Computed values

Within r²SCAN, Ga5 Ni1 Pd1 Sr1 [#44] is found to have a shortest Ni–Ga distance of 2.26 angstrom, a shortest Pd–Ga distance of 2.40 angstrom and a shortest Sr–Ga distance of 3.31 angstrom.

CaY3S4 [I4/mmm] was studied in r²SCAN, where its reflectivity at 450 nm equals 8 %, its reflectivity at 550 nm equals 69 %, its reflectivity at 633 nm equals 83 % and its reflectivity at 650 nm equals 85 %.

Within r²SCAN+U, F5 Pu2 [#72] is found to have a Pu 6d partial density of states at the Fermi level per eV per Pu atom of 0.11, a Pu 5f partial density of states at the Fermi level per eV per Pu atom of 4.20 and a F 2p partial density of states at the Fermi level per eV per F atom of 0.038.

Au1 Se2 Sn1 [#166] was studied in r²SCAN, where its principal EFG component V_zz at the Sn site equals 0.40 ×10²¹ V/m², its electric field gradient asymmetry η at the tin nucleus equals 0.00, its principal EFG component V_zz at the Se site equals -1.70 ×10²¹ V/m² and its electric field gradient asymmetry η at the selenium nucleus equals 0.00.

Pd5 Pt1 Sc6 [#71] was studied in r²SCAN, where its cell volume per atom equals 17.8 Å³ per atom.

Within r²SCAN, Ba1 O6 Sb1 Te1 [#149] is found to have a mean Bader effective charge Q_B of Ba of 1.71 e, a mean Bader effective charge Q_B of Sb of 3.00 e, a mean Bader effective charge Q_B of Te of 2.79 e and a mean Bader effective charge Q_B of O of -1.25 e.

SnP2O6 [Pbca] was studied in r²SCAN+rVV10, where its average Bader volume of Sn equals 25.9 Å³, its average Bader volume of P equals 2.9 Å³ and its average Bader volume of O equals 16.8 Å³.

C13H19BO3 [P-1] was studied in r²SCAN+rVV10 shifted to the HSE06 gap, where its direct-transition absorption onset at α = 1 × 10⁴ cm⁻¹ equals 5.05 eV, its calculated onset energy in excess of the band gap E_g equals 0.04 eV, its direct-transition absorption onset at α = 10 × 10⁴ cm⁻¹ equals 5.07 eV, its direct optical absorption coefficient α at λ = 589 nm equals 0.00 per μm and its ideal solar conversion efficiency of a 0.5 micron thick PV cell without phonon-assisted absorption equals 0.0 %.